Formula & Symmetry & Theory & Near-Fermi-level density of states (DOS, window half-width ≈ 0.4 eV) [states/eV per atom] \\
\hline
rock-salt TiN & Fm-3m & DFT (PBEsol) & 0.410 \\